DFT results

crystal; symmetry; system; functional; computed energy gap [eV]; experiment
LiTiRuBi; F-43m; lattice fixed to that of LiTiRuSb; HSE06; 1.57; -
TaMo5; P4/mmm; -; HSE06; 0.00; -
YNi2B2C; I4/mmm; biaxially strained by +2.4% in the (100) plane; HSE06; 0.00; unstrained YNi2B2C (I4/mmm): band gap = 0 eV (a metal, no gap)
LaPdAg2; R3m; on the lattice of LaPdCu2; HSE06; 0.00; -
TiRhZn; P-3m1; -; WC; 0.00; -
Li2CuBi; F-43m; -; BLYP; 0.00; -
ZnSe; R3m; -; r2SCAN; 1.88; ZnSe (F-43m): band gap = 2.69 eV (bulk, UV-Vis absorption)
In2Al2As3Bi; Pmm2; -; HSE06; 0.24; -